Computed values

formula, symmetry, system, method, result
Ta₂Nb₂CN, "P3m1, #156", (11-20)-plane biaxial strain: +2%, AM05, average DOS within approximately ±0.2 eV of the Fermi level 0.383 states/eV per atom; E_strain 16.38 meV/atom; ⟨σ_∥⟩ (tension positive) 9.686 GPa
In₄GaP₃Bi₂, "Imm2, #44", -, PBEsol, average DOS within approximately ±0.2 eV of the Fermi level 0.099 states/eV per atom
Pd₂AuSn₂, "P-3m1, #164", -, HSE06, average DOS within approximately ±0.2 eV of the Fermi level 0.271 states/eV per atom
Zr₂AlN, "R-3m, #166", -, r2SCAN, average DOS within approximately ±0.2 eV of the Fermi level 0.354 states/eV per atom; average v_F 4.944 10⁵ m/s; unscreened plasma energy averaged over polarisation directions 4.147 eV; in-plane Drude plasma frequency 4.144 eV; unscreened plasma frequency along c 4.152 eV; mean ρ_0 × λ over crystal directions 16.85 10⁻¹⁶ Ω m²
BaIrSiO₆, "P312, #149", [11-20] axis strained uniaxially by +1%, r2SCAN+rVV10, average DOS within approximately ±0.2 eV of the Fermi level 0.204 states/eV per atom; near-E_F spin polarization 62.59 %; largest atomic spin magnetic moment 1.251 μ_B; E_strain 0.675 meV/atom; applied uniaxial stress (σ > 0 for tension) 1.554 GPa
VCrIr₃Mn₃, "P-6m2, #187", [11-20] axis strained uniaxially by +2%, r2SCAN-L, average DOS within approximately ±0.2 eV of the Fermi level 1.418 states/eV per atom; E_strain 5.397 meV/atom; applied uniaxial stress (σ > 0 for tension) 6.551 GPa
CaYS₂, "P4/mmm, #123", -, LAK, average DOS within approximately ±0.2 eV of the Fermi level 0.289 states/eV per atom; average v_F 7.807 10⁵ m/s
Ta₂CO, "P3m1, #156", -, HSE03, average DOS within approximately ±0.2 eV of the Fermi level 0.120 states/eV per atom
TiRh₃, "Pm-3m, #221", [111] axis strained uniaxially by +1.5%, LDA (VWN), average DOS within approximately ±0.2 eV of the Fermi level 0.950 states/eV per atom; average v_F 3.971 10⁵ m/s
CaCu₄P₂, "R-3m, #166", -, PBEsol, average DOS within approximately ±0.2 eV of the Fermi level 0.212 states/eV per atom; arithmetic mean of the Voigt and Reuss shear moduli 35.97 GPa; Young's modulus E in the Hill approximation 96.85 GPa; C11 204.0 GPa; C12 97.02 GPa; C13 54.59 GPa
CdAg₃, "P-6m2, #187", -, HSE06, average DOS within approximately ±0.2 eV of the Fermi level 0.219 states/eV per atom
VS₂, "R-3m, #166", (0001)-plane biaxial strain: +1.6%, PBEsol+SOC, average DOS within approximately ±0.2 eV of the Fermi level 0.641 states/eV per atom; largest atomic spin magnetic moment 0.418 μ_B; largest orbital moment magnitude on any atom 0.005 μ_B